| crystal | case | functional | remark | result |
|---|---|---|---|---|
| reaction Si3H8* → SiH3SiH2SiH2* + H* on Si-terminated IrSi(011) (axes b < a < c) precovered with 2.5 CH2CHCH2 per nm² | A = 1.57 nm² | rev-vdW-DF2 | not checked against measurements; it may split as it lands; the layer rearranges into a higher form than its reference, and a lower one may exist; an adsorbate has partly split; an adsorbed state may be short-lived | energy of reaction with all species adsorbed separately -1.52 eV |
| H_O in the Mo(110)–m-HfO2(010)–Mo(110) capacitor stack | in m-HfO2, 9.7 Å from the outermost atomic plane of the electrode at interface 1, coordinated by 3 Hf, 9.4×10¹³ cm⁻² | DFT-r2SCAN | one site in one model; not checked against measurements | defect formation energy for electrons exchanged with the electrode Fermi level, with respect to H2 and O2 molecules 5.42 eV |
| carbon on the oxygen site with added hydrogen near the interface of a-Al2O3 on a-InGa3Zn2O8 | depth in a-InGa3Zn2O8 = 1.0 Å, relative to interface 1 | DFT-HSE06 | one site in one model; its depth differs with its charge | M_tot (spin) for charge state +5 0.00 μB |
| gas-phase ligand exchange NiCp(NO) + AlH3 → NiH(NO) + AlH2Cp | - | ωB97X-D3(BJ) | - | length of the aluminum–hydrogen bond that reacts in the second reactant 1.59 Å; Mayer bond order in reactant 2 of the Al–H bond involved in the reaction 0.95; Hirshfeld partial charge on the Al atom of the second reactant 0.49 e |